BaLaZr3Os2SnS [I4/mmm] / r2SCAN / ρ_calc: 7.92 g/cc / decomposition energy (negative if stable): 18 meV/atom / E_coh per atom: 6.08 eV per atom / DOS(E_F): 0.30 per eV per atom
B2O5Sn [P21/c] / r2SCAN / ρ_calc: 5.39 g/cc / decomposition energy (negative if stable): 77 meV/atom / E_coh per atom: 5.94 eV per atom
GeO6V2 [P-1] / r2SCAN+U / ρ_calc: 4.83 g/cc / decomposition energy (negative if stable): 61 meV/atom
Ca23PdSn4O32 [Cmmm] / r2SCANh / ρ_calc: 3.91 g/cc